Calculated properties

formula	space group	system	functional	remark	theoretical smallest direct gap [eV]
ordered InTe0.25Se0.25S0.5	P3m1, trigonal	-1.5% equibiaxial strain in (0001)	PBE+D3(BJ)	doubtful: the gap is so narrow that the bands may be crossed or inverted	0.145